## NbNiB (P-62m)
MACE-MPA-0 (machine-learned potential) results
lowest optical-branch frequency at the BZ center (negative for an imaginary mode): 126.8 1/cm